K3BiO3(100) (I-43m) by HSE06, as a correction to r2SCAN+rVV10 → ionisation energy by HSE06 4.23 eV, electron affinity by HSE06 0.16 eV
LaLuO3(100) (Pnma) by HSE06, as a correction to r2SCAN+rVV10 → ionisation energy by HSE06 6.48 eV, electron affinity by HSE06 0.09 eV
NbBO4(101) (I41/amd) by HSE06, as a correction to r2SCAN+rVV10 (remark: about 0.7 eV more on a face of like energy) → ionisation energy by HSE06 8.12 eV, electron affinity by HSE06 3.84 eV
zircon ScVO4(100) by HSE06, as a correction to r2SCAN+rVV10 → ionisation energy by HSE06 8.97 eV, electron affinity by HSE06 4.81 eV
ZnMnGeO4(001) (P4322) by HSE06, as a correction to r2SCAN+U+rVV10 → ionisation energy by HSE06 5.44 eV, electron affinity by HSE06 3.10 eV
Li2ZrTeO6 (R3), (11-26) surface by HSE06, as a correction to r2SCAN+rVV10 → ionisation energy by HSE06 7.58 eV, electron affinity by HSE06 at the most stable face 2.67 eV
BaSr15O16(100) (Im-3m) by HSE06, as a correction to r2SCAN+rVV10 → ionisation energy by HSE06 4.41 eV, electron affinity by HSE06 at the most stable face -0.13 eV
CdGaPS (R3m), (11-20) surface by HSE06, as a correction to r2SCAN+rVV10 → ionisation energy by HSE06 6.02 eV, electron affinity by HSE06 at the most stable face 3.69 eV
Bi2MoO6(110) (Pca21) by HSE06, as a correction to r2SCAN+rVV10 → ionisation energy by HSE06 6.96 eV, electron affinity by HSE06 at the most stable face 3.85 eV
CuSi2P3 (Cc), (010) surface by HSE06, as a correction to r2SCAN+rVV10 → ionisation energy by HSE06 5.19 eV, electron affinity by HSE06 4.22 eV
YCuTe2 (P2/m), (100) surface by HSE06, as a correction to r2SCAN+rVV10 → ionisation energy by HSE06 5.27 eV, electron affinity by HSE06 4.58 eV
CuNb3O8(010) (C2/m) by HSE06, as a correction to r2SCAN+rVV10 → ionisation energy by HSE06 7.21 eV, electron affinity by HSE06 5.44 eV
BiS2 (C2/m), (001) surface by HSE06, as a correction to r2SCAN+rVV10 (remark: from the mean of two unlike faces) → ionisation energy by HSE06 5.24 eV, electron affinity by HSE06 at the most stable face 3.62 eV
CdSbP(001) (C2) by HSE06, as a correction to r2SCAN+rVV10 → ionisation energy by HSE06 4.22 eV, electron affinity by HSE06 at the most stable face 3.54 eV
stannite-type Cu2CdSnTe4(110), against: Si by HSE06, as a correction to r2SCAN+rVV10 → ionisation energy by HSE06 5.48 eV, electron affinity by HSE06 4.79 eV
Mn2SiO4 (Pnma), (100) surface by HSE06, as a correction to r2SCAN+U+rVV10 → ionisation energy by HSE06 5.32 eV, electron affinity by HSE06 at the most stable face 1.52 eV
rhombohedral BiFeO3(11-20) by HSE06, as a correction to r2SCAN+rVV10 (remark: a learned potential puts a cut that couldn't be used 0.31 J/m² lower) → ionisation energy by HSE06 7.25 eV, electron affinity by HSE06 at the most stable face 3.84 eV
InGa2AlO6(100) (P21/m), against: SiC by HSE06, as a correction to r2SCAN → ionisation energy by HSE06 7.62 eV, electron affinity by HSE06 3.63 eV
Tl2PbBe2F8(11-20) (R-3m), against: GaAs by HSE06, as a correction to r2SCAN+rVV10 (remark: the crystal distorts in a learned potential) → ionisation energy by HSE06 8.06 eV, electron affinity by HSE06 2.39 eV
Ag2In2TeSe3 (C2), (001) surface by HSE06, as a correction to r2SCAN+rVV10 (remark: from the mean of two faces 0.3 eV apart) → ionisation energy by HSE06 5.76 eV, electron affinity by HSE06 at the most stable face 4.75 eV
Ga2SeS(0001) (P3m1) by HSE06, as a correction to r2SCAN+rVV10 (remark: from the mean of two unlike faces) → ionisation energy by HSE06 5.38 eV, electron affinity by HSE06 3.82 eV
Cd2SeS (I-42d), (110) surface by HSE06, as a correction to r2SCAN+rVV10 → ionisation energy by HSE06 6.44 eV, electron affinity by HSE06 at the most stable face 4.59 eV
stannite Cu2CdSiTe4(102) (I-42m), against: water by HSE06, as a correction to r2SCAN+rVV10 → ionisation energy by HSE06 5.31 eV, electron affinity by HSE06 4.02 eV
ilmenite-type ZnTiO3(10-14), against: GaAs by HSE06, as a correction to r2SCAN → ionisation energy by HSE06 8.35 eV, electron affinity by HSE06 3.57 eV
Zn3BeTe4 (I-42m), (110) surface, against: water by HSE06, as a correction to r2SCAN+rVV10 → ionisation energy by HSE06 5.64 eV, electron affinity by HSE06 2.85 eV
Cu2CdGeTe2Se2(100) (C2) by HSE06, as a correction to r2SCAN+rVV10 → ionisation energy by HSE06 5.03 eV, electron affinity by HSE06 at the most stable face 4.24 eV
Cd3Te2Se(010) (Cc) by HSE06, as a correction to r2SCAN+rVV10 → ionisation energy by HSE06 5.80 eV, electron affinity by HSE06 4.25 eV
MgNiSiO4 olivine(100) by HSE06, as a correction to r2SCAN+U+rVV10 → ionisation energy by HSE06 6.65 eV, electron affinity by HSE06 at the most stable face 1.07 eV
MgZn2Te3(010) (Cc) by HSE06, as a correction to r2SCAN+rVV10 → ionisation energy by HSE06 5.85 eV, electron affinity by HSE06 at the most stable face 3.11 eV
BeAl2SiN4(210) (Pc) by HSE06, as a correction to r2SCAN → ionisation energy by HSE06 6.95 eV, electron affinity by HSE06 0.52 eV
Mn2Ge3O8 (C2/m), (100) surface by HSE06, as a correction to r2SCAN+U+rVV10 → ionisation energy by HSE06 4.93 eV, electron affinity by HSE06 at the most stable face 1.58 eV
FeSi2 (Cmce), (110) surface by HSE06, as a correction to r2SCAN+rVV10 → ionisation energy by HSE06 5.10 eV, electron affinity by HSE06 3.48 eV [measured: FeSi2 (β, Cmce): ionisation energy = 4.71 eV (n-type film, epitaxial on Si(111), photoelectron threshold)]